Calculated properties

With MS2, we obtain for VRh (Cmmm) (biaxially strained by +3% in the (100) plane) a N(E) within ~0.2 eV of E_F of 0.480 states/eV per atom and an average Fermi velocity of 3.225 10⁵ m/s.
Calculations on YVB4 (P6/mmm) with DFT (LDA) yield a N(E) within ~0.2 eV of E_F of 0.200 states/eV per atom, an isotropic shear modulus μ (Hill approximation) of 230.9 GPa, a Young's modulus E in the Hill approximation of 522.3 GPa, an elastic stiffness constant C11 of 567.0 GPa, an elastic stiffness constant C12 of 50.28 GPa and an elastic stiffness constant C13 of 111.5 GPa.
Calculations on V3Ag4 (P6/mmm) (on the lattice of V3Pd4) with DFT-PBEsol yield a N(E) within ~0.2 eV of E_F of 0.821 states/eV per atom.
Calculations on CaNiSi2 (P63/mmc) with DFT-PBEsol yield a N(E) within ~0.2 eV of E_F of 0.322 states/eV per atom, an isotropic shear modulus μ (Hill approximation) of 56.26 GPa, a Young's modulus E in the Hill approximation of 139.5 GPa, an elastic stiffness constant C11 of 210.3 GPa, an elastic stiffness constant C12 of 98.03 GPa and an elastic stiffness constant C13 of 39.07 GPa.
Calculations on V2MoTe6 (C2/m) (uniaxial strain ε = -2.25% along [010]) with rVV10 yield a N(E) within ~0.2 eV of E_F of 0.512 states/eV per atom, an elastic strain energy of 4.118 meV atom⁻¹ and a σ (uniaxial, tension positive) of -2.102 GPa.
Calculations on NbIr3 (Pm-3m) with DFT (LDA) yield a N(E) within ~0.2 eV of E_F of 0.407 states/eV per atom and an average Fermi velocity of 6.040 10⁵ m/s.
Calculations on Nb2Pd (Fmmm) (-0.5% biaxial strain in the (100) plane) with DFT-PBEsol yield a N(E) within ~0.2 eV of E_F of 0.696 states/eV per atom, an average Fermi velocity of 5.081 10⁵ m/s, an elastic strain energy of 0.410 meV atom⁻¹ and an average in-plane normal stress (+ tensile, − compressive) of -0.764 GPa.
With DFT (LDA), we obtain for TaZr2MoP4 (Pmm2) (at the lattice parameters of TaNb2MoP4) a N(E) within ~0.2 eV of E_F of 0.619 states/eV per atom.
With LDA (VWN), we obtain for Er3InN (Pm-3m) a N(E) within ~0.2 eV of E_F of 7.299 states/eV per atom, a near-E_F spin polarization of -95.14 % and a maximum local spin moment of 2.514 μ_B.
Calculations on TaCuZn2 (P4mm) with DFT (LDA) yield a N(E) within ~0.2 eV of E_F of 0.394 states/eV per atom and an average Fermi velocity of 6.472 10⁵ m/s.
Calculations on Nb2Ru (I4/mcm) with DFT-r2SCAN yield a N(E) within ~0.2 eV of E_F of 0.982 states/eV per atom.
Calculations on Sn2Cd3Se2Te3 (R3m) with r2SCAN+rVV10 yield a N(E) within ~0.2 eV of E_F of 0.138 states/eV per atom.
With DFT-r2SCAN, we obtain for YNiAuZn (R3m) (biaxially strained by +0.75% in the (0001) plane) a N(E) within ~0.2 eV of E_F of 0.550 states/eV per atom, an average Fermi velocity of 5.515 10⁵ m/s, an elastic strain energy of 1.063 meV atom⁻¹ and an average in-plane normal stress (+ tensile, − compressive) of 1.150 GPa.
Calculations on ZrTiCu (I4mm) with DFT-HSE06 yield a N(E) within ~0.2 eV of E_F of 0.441 states/eV per atom and an average Fermi velocity of 3.952 10⁵ m/s.
With DFT-HSE06, we obtain for TiNiSi (P-62m) a N(E) within ~0.2 eV of E_F of 0.341 states/eV per atom.
With r2SCAN+D3(BJ), we obtain for Sn2S2SeTe (P3m1) (uniaxial strain ε = +1% along [1-100]) a N(E) within ~0.2 eV of E_F of 0.177 states/eV per atom, an elastic strain energy of 0.641 meV atom⁻¹ and a σ (uniaxial, tension positive) of 0.745 GPa.
With DFT-r2SCAN, we obtain for PdB (I4/mmm) a N(E) within ~0.2 eV of E_F of 0.260 states/eV per atom, an average Fermi velocity of 4.856 10⁵ m/s, a polarization-averaged intraband plasma energy of 3.964 eV, an ω_p (basal plane) of 4.467 eV, a Drude plasma energy ħω_p along the c axis of 2.688 eV and a direction-averaged ρλ of 19.88 10⁻¹⁶ Ω m².
With DFT (LDA), we obtain for MoPd2 (I4/mmm) a N(E) within ~0.2 eV of E_F of 0.902 states/eV per atom and an average Fermi velocity of 1.958 10⁵ m/s.
With r2SCAN+D3(BJ), we obtain for HfTiSe2Te2 (Pm) (+1.5% biaxial (100) strain at constant perpendicular cell length) a N(E) within ~0.2 eV of E_F of 0.281 states/eV per atom, an elastic strain energy of 4.280 meV atom⁻¹ and an average in-plane normal stress (+ tensile, − compressive) of 1.726 GPa.
Calculations on AgAlTe2 (Pmn21) (+0.8% biaxial strain in the (100) plane) with DFT-PBEsol yield a N(E) within ~0.2 eV of E_F of 0.027 states/eV per atom, an elastic strain energy of 0.827 meV atom⁻¹ and an average in-plane normal stress (+ tensile, − compressive) of 0.553 GPa.
With DFT-r2SCAN, we obtain for In2SiO (R-3m) (remark: doubtful) a N(E) within ~0.2 eV of E_F of 0.287 states/eV per atom.
Calculations on Nb2MoRh (Fm-3m) with AM05 yield a N(E) within ~0.2 eV of E_F of 1.051 states/eV per atom and an average Fermi velocity of 3.520 10⁵ m/s.
With DFT-r2SCAN, we obtain for YHfB4 (P6/mmm) a N(E) within ~0.2 eV of E_F of 0.209 states/eV per atom, a polarization-averaged intraband plasma energy of 5.513 eV, an ω_p (basal plane) of 5.744 eV, a Drude plasma energy ħω_p along the c axis of 5.021 eV, a direction-averaged ρλ of 12.76 10⁻¹⁶ Ω m² and a ρ_0λ within the basal plane of 11.71 10⁻¹⁶ Ω m².
Calculations on ScNb2B6 (P6/mmm) with DFT-HSE06 yield a N(E) within ~0.2 eV of E_F of 0.188 states/eV per atom.
With AM05+SOC, we obtain for PtCo2Pd (P4mm) (at the lattice parameters of FeCo2Pd) a N(E) within ~0.2 eV of E_F of 0.981 states/eV per atom, a maximum local spin moment of 1.735 μ_B and a largest orbital moment magnitude on any atom of 0.062 μ_B.
Calculations on SrAg2GaSn (Imm2) with optB88-vdW yield a N(E) within ~0.2 eV of E_F of 0.495 states/eV per atom.
With DFT-HSE06, we obtain for Pd3Ir3GeSi2 (P-6) (at the lattice parameters of Pd3Ni3GeSi2) a N(E) within ~0.2 eV of E_F of 0.430 states/eV per atom.
Calculations on Ti2GaO (R3m) with DFT (LDA) yield a N(E) within ~0.2 eV of E_F of 0.621 states/eV per atom and an average Fermi velocity of 2.229 10⁵ m/s.
Calculations on L12 Pt3Cd (biaxially strained by +1.6% in the (001) plane) with WC yield a N(E) within ~0.2 eV of E_F of 0.931 states/eV per atom and an average Fermi velocity of 4.246 10⁵ m/s.
With DFT-HSE06, we obtain for LaYAgZn (P4mm) a N(E) within ~0.2 eV of E_F of 0.717 states/eV per atom and an average Fermi velocity of 3.671 10⁵ m/s.
With r2SCAN+rVV10, we obtain for VCr3B2 (Fmm2) (uniaxial strain ε = +1.6% along [001]) a N(E) within ~0.2 eV of E_F of 0.740 states/eV per atom, an elastic strain energy of 3.196 meV atom⁻¹ and a σ (uniaxial, tension positive) of 6.868 GPa.
With DFT (LDA), we obtain for ZrNbSb (I4/mmm) (-1% biaxial strain in the (100) plane) a N(E) within ~0.2 eV of E_F of 0.565 states/eV per atom.